First-principles data

crystal & symmetry & system & method & remark & result \\
\hline
gaseous B(NMe2)(OiPr)2 & - & - & PBE0-D3(BJ) & - & μ 0.91 D; highest occupied molecular orbital eigenvalue, ε_HOMO -6.35 eV; calculated HOMO/LUMO gap, ΔEH-L 6.13 eV; vibrational zero-point energy 750.7 kJ mol⁻¹; standard molar entropy S°_m(298 K) 513 J/(mol K); ω of the strongest IR band (harmonic) 1234 cm-1 \\
MgRu2Sc3 & P4/mmm, No. 123 & - & r2SCAN & not checked against measurements & spin-summed Fermi surface area 24.9 Å⁻²; mean Fermi velocity vF 5.57 ×10⁵ m/s; electronic density of states at the Fermi energy, N(EF) 0.574 states/(eV atom) \\
hydroxylated m-HfO2(-111) with terminal and bridging OH coverages of 2.3 and 2.3 nm⁻² & - & Ru atom (in C7H9Ru; bonded to 5 C, and to 3 O and Hf of the surface) of the adsorbed product of the step O-H* + Ru(EtCp)(dmpd) → O-Ru(EtCp)* + Hdmpd (dmpd = 2,4-dimethylpentadienyl), 0.76 nm⁻² coverage & PBEsol ΔSCF on r²SCAN+rVV10 geometries & its lab check passed, but had no case like this; its calibration, in a metal, may not carry over; the product may have lower forms; less sure for a transition metal in a compound & Ru 3d5/2 XPS binding energy referred to the vacuum level of the surface before adsorption and calibrated to a single measured peak 285.65 eV \\
aqueous Si(OH)3-OSiH3 + F⁻ reaction (Si–O cleavage, SiO2 cluster model) & - & 1 further explicit water, etchant at 1 mol/L, associative path & ωB97M-V/SMD//B3LYP-D4 & this method missed its lab check; with so few waters the separated reactants lie too high, so the etchant seems too reactive & ΔEel(separated reactants → reactant complex) -64.6 kJ mol⁻¹; electronic energy of the first saddle point (Si–F bond formation) measured from the separated reactants -54.2 kJ mol⁻¹; ΔEel(separated reactants → intermediate adduct) -73.9 kJ mol⁻¹; electronic energy of TS2 (Si-O bond cleavage) relative to the separated reactants -33.3 kJ mol⁻¹; product complex (PC) electronic energy relative to infinitely separated reactants -47.2 kJ mol⁻¹ \\
wurtzite AlN co-doped with Ca (8.33% of cation sites) and Si (8.33% of cation sites) & - & (0001) thin film, in-plane biaxial strain -2%, one Al40Ca4Si4N48 quasirandom supercell, homogeneous ferroelectric switching along the path through the planar h-BN-like configuration & r²SCAN+rVV10 & - & mean anion displacement between the two polarization states, relative to the cations 1.267 angstrom; path-averaged effective charge of an anion -2.93 e \\
P21/c monoclinic phase of ZrO2 with Ga dopants on 6.25% of cation sites and V co-dopants on 6.25% & - & fully relaxed Zr28Ga2V2O64 supercell, one special quasi-random structure & HSE06 & not checked against measurements & calculated electronic band gap (counting any defect levels) 3.69 eV \\
4H-SiC(0001) surface with each topmost Si atom terminated by one H & - & band of the skeletal bend at Mo bonded to Cl, two O and Si (mixed with the Mo-Cl stretch of Cl bonded to Mo; one mode per cell) at the reacting site after the step Si-H* + MoO2Cl2 → Si-MoO2Cl* + HCl, slab model with a cell area of 1.0 nm² & PBEsol & the product may have lower forms & harm. freq. 338 cm-1 \\
CO2 adsorbed on bare RuAl(110) & - & coverage 1.00 per nm², intact & r²SCAN+rVV10 & - & adsorption-induced deformation energy of the surface 0.22 eV; adsorbate preparation energy 1.78 eV; interaction energy between the distorted adsorbate and distorted surface -2.80 eV; nonlocal correlation contribution to the adsorption energy (dispersion) -0.21 eV; change in zero-point vibrational energy on adsorption -0.01 eV; highest normal-mode wavenumber of the adsorbate in the harmonic approximation 1710 cm-1 \\
the reaction N2H4* → NH2NH* + H* on Mo(110) precovered with 8.0 O per nm² & - & 1.12 nm² cell & r²SCAN+rVV10//rev-vdW-DF2 & the same calculation in rev-vdW-DF2 missed its lab check on clean surfaces' barriers; the barrier may be too high, as the path starts above the reactants' lowest state & reaction barrier measured from the adsorbed reactant 1.04 eV; activation energy of the reverse reaction from the separately adsorbed products 1.88 eV; change in apparent activation energy relative to the clean surface, both measured from the gas phase 0.46 eV \\
c-indium sesquioxide & - & substitutional S impurity at the O site, total magnetization (μB): 0 for q = +2, 1 for q = +1 & HSE06 & one charge is never the lowest (negative U) & (2+/1+) CTL above the VBM 2.08 eV; (2+/1+) CTL below the CBM 0.53 eV \\
interstitial N at the coincidence interface of Si-terminated CoSi2(111) with two sheets of graphene & - & one solute atom per 1.10 nm², matched at 3:7 surface cells, rotated by 10.9°, graphene strained by 0.1% and 0.1% & RPBE+D4 & the same calculation in r2SCAN missed its lab check; an idealized interface, with no sites tried inside the graphene & solute-induced change in the work of separation per solute atom in the Rice-Wang model, solute on the CoSi2 side after fracture (negative = embrittling) 0.09 eV \\
isolated slab of 2 cation layers cleaved from bulk rutile GeO2 (P42/mnm) along the (100) plane & - & no adsorbates & r²SCAN on r²SCAN+rVV10 geometries & not checked against measurements; the film left that phase as it relaxed, and what it became depends on the search & slab energy in excess of the bulk crystal divided by the total area of both surfaces 0.763 J/m²; excess energy over the rutile-type (P42/mnm) bulk crystal 602.8 meV per cation; absolute vacuum-level difference between the two surfaces 0.00 eV \\